Simulation summary

clean W(100), one impact of a neutral 25 eV He atom, incidence: normal, impact parameters: 1.86 Å and 1.91 Å (two first-layer W atoms), slab temperature: 0 K, depth origin: topmost host atom, positive downward; r2SCAN molecular dynamics (remark: one trajectory, not a mean); distance between the projectile and the closest atom at time 0.4 fs 3.51 Å; distance between the projectile and the closest atom at time 2.3 fs 2.98 Å; distance between the projectile and the closest atom at time 4.1 fs 2.51 Å; distance between the projectile and the closest atom at time 6 fs 2.13 Å; distance between the projectile and the closest atom at time 8 fs 1.90 Å; distance between the projectile and the closest atom at time 10 fs 1.55 Å
monoclinic HfO<sub>2</sub>(-111) after fluorination to a coverage of 18.3 F/nm², one impact of a neutral 50 eV Ne atom, polar angle 0°, aim 0.1 Å from highest Hf, trajectory clearing F at 1.8 Å above the top by 0.54 Å and Hf at the top by 0.10 Å, T<sub>slab</sub> = 0 K, depth origin at the host's highest atom, positive downward; r2SCAN molecular dynamics (remark: one trajectory, not a mean); distance between the projectile and the closest atom at time 0.6 fs 2.77 Å; distance between the projectile and the closest atom at time 3.6 fs 2.14 Å; distance between the projectile and the closest atom at time 6.6 fs 1.53 Å; distance between the projectile and the closest atom at time 10 fs 1.14 Å; distance between the projectile and the closest atom at time 15.1 fs 1.85 Å; distance between the projectile and the closest atom at time 20.7 fs 2.02 Å
α-cristobalite SiO2(101) with 4.9 single silanols per nm², one impact of a neutral 25 eV Ar atom, incident along the normal, on a line that passes 0.60 Å from H 0.1 Å above the top and 1.31 Å from O 0.3 Å below the top, slab at 0 K, depths below the host's highest atom, negative above it; r2SCAN molecular dynamics (remark: one trajectory, not a mean); distance between the projectile and the closest atom at time 33.9 fs 2.23 Å; distance between the projectile and the closest atom at time 42.4 fs 1.98 Å; distance between the projectile and the closest atom at time 63.4 fs 2.17 Å; distance between the projectile and the closest atom at time 94.3 fs 2.43 Å; distance between the projectile and the closest atom at time 137.4 fs 2.27 Å; distance between the projectile and the closest atom at time 218 fs 2.62 Å
GaN(0001) with an Cl to top-Ga ratio of 3:4, one impact of a neutral 15 eV Ar atom, perpendicular incidence, aimed 0.1 Å off the highest Ga atom, path 1.78 Å from Cl (1.8 Å above the top) and 1.85 Å from Cl (1.8 Å above the top), substrate at 0 K, depths from the host's highest atom, positive downward, negative above; r2SCAN molecular dynamics (remark: one trajectory, not a mean); distance between the projectile and the closest atom at time 46.9 fs 2.02 Å; distance between the projectile and the closest atom at time 63.7 fs 2.03 Å; distance between the projectile and the closest atom at time 142.3 fs 2.59 Å; distance between the projectile and the closest atom at time 206.8 fs 2.60 Å; distance between the projectile and the closest atom at time 293.8 fs 3.25 Å; distance between the projectile and the closest atom at time 344.4 fs 3.90 Å